Task: estimate the r²SCAN result for the tin-carbon pair (SnSi–CO) in α-quartz SiO2 (charge -1, C1 symmetry, atom: the defect's C, with 1 Si and 1 Sn as neighbours).
Answer: Si-C-Sn angle 110 deg